* ordered Ga0.25Al0.75As0.75Sb0.25 (Pmm2): DFT (PBEsol) (remark: doubtful) mean electronic dielectric constant ε∞ 11.76, n∞ (orientational average) 3.429
* HfNb3S8 (Cmmm): MACE-MPA-0 (machine-learned potential) volume 21 Å³/atom
* cobalt nickel silicide Co4NiSi10 (Immm), -0.8% (001) biaxial strain: DFT (PBEsol) D(E) averaged from about 0.4 eV below to about 0.4 eV above EF 0.291 states/eV per atom, strain energy Es 1.635 meV atom⁻¹, mean in-plane stress σ∥ (positive = tensile) -2.665 GPa
* trigonal Se (P3_221), +0.8% (0001) biaxial strain: r2SCAN+D3(BJ) conduction-band effective mass 0.22 mₑ